DFT results

Within DFT-r2SCAN, Y3NiPt2 (space group P2_1/m) is found to have a σ_abs/V for a small spherical nanoparticle in water at λ = 400–700 nm of 19 μm²/μm³ and a σ_abs/V for a small spherical nanoparticle in water at λ = 700–1350 nm of 5.8 μm²/μm³.

Within DFT-r2SCAN, Sc5O5N (space group C2/m) is found to have a σ_abs/V for a small spherical nanoparticle in water at λ = 400–700 nm of 32 μm²/μm³ and a σ_abs/V for a small spherical nanoparticle in water at λ = 700–1350 nm of 22 μm²/μm³.

ScRu4Sn3 (space group I4/mmm) was studied in DFT-r2SCAN, where its σ_abs/V for a small spherical nanoparticle in water at λ = 400–700 nm equals 11 μm²/μm³ and its σ_abs/V for a small spherical nanoparticle in water at λ = 700–1350 nm equals 4.5 μm²/μm³.

Within DFT-r2SCAN, Ru6GaAl5 (space group Immm) is found to have a σ_abs/V for a small spherical nanoparticle in water at λ = 400–700 nm of 27 μm²/μm³ and a σ_abs/V for a small spherical nanoparticle in water at λ = 700–1350 nm of 2.2 μm²/μm³.

Within DFT-r2SCAN, La2Ni4InAl (space group P-3m1) is found to have a σ_abs/V for a small spherical nanoparticle in water at λ = 400–700 nm of 20 μm²/μm³ and a σ_abs/V for a small spherical nanoparticle in water at λ = 700–1350 nm of 6.3 μm²/μm³.

Within DFT-r2SCAN, V2RuGa (space group Immm) is found to have a σ_abs/V for a small spherical nanoparticle in water at λ = 400–700 nm of 9.9 μm²/μm³ and a σ_abs/V for a small spherical nanoparticle in water at λ = 700–1350 nm of 3.9 μm²/μm³.

Within DFT-r2SCAN, La2Ru2Sn2N (space group C2/m) is found to have a σ_abs/V for a small spherical nanoparticle in water at λ = 400–700 nm of 14 μm²/μm³ and a σ_abs/V for a small spherical nanoparticle in water at λ = 700–1350 nm of 6.4 μm²/μm³.

Tb3Ir3Ga8 (space group Immm) was studied in DFT-r2SCAN, where its σ_abs/V for a small spherical nanoparticle in water at λ = 400–700 nm equals 12 μm²/μm³ and its σ_abs/V for a small spherical nanoparticle in water at λ = 700–1350 nm equals 5.5 μm²/μm³.

Within DFT-r2SCAN, TaFe4Al (space group F-43m) is found to have a σ_abs/V for a small spherical nanoparticle in water at λ = 400–700 nm of 12 μm²/μm³ and a σ_abs/V for a small spherical nanoparticle in water at λ = 700–1350 nm of 3.8 μm²/μm³.

Within DFT-r2SCAN, Ca6In5Al (space group Cmmm) is found to have a σ_abs/V for a small spherical nanoparticle in water at λ = 400–700 nm of 22 μm²/μm³ and a σ_abs/V for a small spherical nanoparticle in water at λ = 700–1350 nm of 6.4 μm²/μm³.

HfNbGe2Sb2 (space group P4mm) was studied in DFT-r2SCAN, where its σ_abs/V for a small spherical nanoparticle in water at λ = 400–700 nm equals 7.3 μm²/μm³ and its σ_abs/V for a small spherical nanoparticle in water at λ = 700–1350 nm equals 3.9 μm²/μm³.

Within DFT-r2SCAN, NbVCP (space group P6_3mc) is found to have a σ_abs/V for a small spherical nanoparticle in water at λ = 400–700 nm of 13 μm²/μm³ and a σ_abs/V for a small spherical nanoparticle in water at λ = 700–1350 nm of 5.1 μm²/μm³.